Simulation summary

compound	space group	theory	calculated VBM–CBM gap [eV]
P₈Se₁₁S	P1, No. 1	PBE0-1/3	4.02